[r2SCAN+rVV10] Ba4InO in Cmcm, (041) facet: surface energy = 0.46 J/m2
[DFT-r2SCAN] Ti2Nb2O9 in Pmmn, (210) facet (remark: may be polar): surface energy = 0.85 J/m2
[DFT-r2SCAN] CuBe2 in I4/mmm, (110) facet: surface energy = 1.94 J/m2
[r2SCAN+rVV10] Hg3Mo8Se16 in P-3m1, (0001) facet: surface energy = 0.19 J/m2
[DFT-r2SCAN] Ni2Cu2H3 in Cmmm, (110) facet, NSP calculation: surface energy = 0.91 J/m2
[DFT-r2SCAN] Nb4As3Se in P-6m2, (20-21) facet: surface energy = 1.73 J/m2
[r2SCAN+rVV10] Al3AsSe3 in R3m, (11-20) facet: surface energy = 0.90 J/m2
[DFT-r2SCAN] Ba2Pb in C2/m, (20-1) facet: surface energy = 0.47 J/m2
[DFT-r2SCAN] Li3BaYCd2Sb4 in P3m1, (11-20) facet: surface energy = 0.58 J/m2
[r2SCAN+rVV10] Gd2CoIrB4 in Pmn21, (120) facet: surface energy = 2.20 J/m2
[DFT-r2SCAN] Ca3Mg2O2N2 in R-3m, (0001) facet: surface energy = 0.88 J/m2
[DFT-r2SCAN] ScTi2B6 in P6/mmm, (30-32) facet: surface energy = 3.25 J/m2
[DFT-r2SCAN] TlInSe2 in Fd-3m, (210) surface: surface energy = 0.28 J/m2
[r2SCAN+rVV10] GaSi2Se in P-3m1, (10-10) facet: surface energy = 1.24 J/m2
[DFT-r2SCAN] TaW2B in I41/amd, (112) surface: surface energy = 3.44 J/m2
[DFT-r2SCAN] MnBe2B2 in C2/m, (11-2) facet: surface energy = 1.73 J/m2
[DFT-r2SCAN] NdYO2(O2) in Cm, (010) facet: surface energy = 1.31 J/m2
[DFT-r2SCAN] Zn2Al2SnAs4Se in I-4m2, (101) facet (remark: may be polar): surface energy = 0.65 J/m2
[DFT-r2SCAN] Pt8Si3B in Cm, (012) facet: surface energy = 1.59 J/m2
[r2SCAN+D4] WMo6 in R-3m, (20-25) facet: surface energy = 3.59 J/m2
[r2SCAN+U] NaCr(SeO3)2 in P3, (10-10) surface: surface energy = 0.74 J/m2
[DFT-r2SCAN] Co5CdIn10 in Pm, (011) surface: surface energy = 0.80 J/m2
[r2SCAN+rVV10] Cd2SbAs in P212121, (010) surface: surface energy = 0.58 J/m2
[r2SCAN+rVV10] In3GeO6 in Ia-3, (110) facet: surface energy = 0.60 J/m2